First-principles data

A recoiling B atom in BN (space group F-43m) (bonded to 4 N, 184-atom cell at 0 K, kicked about 3° off [-1-1-1], 68° from pointing at a bonded neighbour, on a line that passes 0.2 Å from the N atom 4.7 Å ahead, one trajectory after a recoil of 61.6 eV) was studied in RPBE on r2SCAN geometries (remark: not checked against measurements), where its energy stored in the relaxed damage equals 14.10 eV. The oxygen recoil atom in GaInO₄Zn (layered, Ga/Zn-ordered structure, axes b < a < c, bonded to 2 Ga and 2 Zn, 182-atom cell at 0 K, kicked about 3° off the line of one of its bonds, away from that neighbour, 62° from pointing at a bonded neighbour, 102° from the c axis, on a line that passes 1.0 Å from the O atom 4.2 Å ahead, one trajectory after a recoil of 15.7 eV) was studied in PBEsol on r2SCAN geometries (remark: not checked against measurements), where its energy stored in the relaxed damage equals 5.31 eV. Within PBEsol on r2SCAN geometries, a recoiling Hf atom in HfO2 (monoclinic baddeleyite structure, axes a < b < c, β = 99°, bonded to 7 O, 192-atom cell at 0 K, kicked about 3° off [010], 38° from pointing at a bonded neighbour, on a line that passes 1.3 Å from the O atom 1.6 Å ahead, one trajectory after a recoil of 42.8 eV) (remark: not checked against measurements) is found to have an energy stored in the relaxed damage of 12.10 eV. The gallium recoil atom in As₂GaIn (CuAu-ordered zinc blende structure, bonded to 4 As, 144-atom cell at 0 K, kicked about 3° off [-1-1-1], 68° from pointing at a bonded neighbour, on a line that passes 2.2 Å from the In atom 3.5 Å ahead, one trajectory after a recoil of 7.57 eV) was studied in HSE06 on r2SCAN geometries (remark: not checked against measurements), where its energy stored in the relaxed damage equals 4.89 eV.